At the r2SCAN+D3(BJ) level, Ca substituting for Na in NaLiBa2H6 [P4/mmm] (1 in 4) (remark: doubtful: it includes the strain energy of another functional's geometry) shows an energy of substitution of 0.4 eV.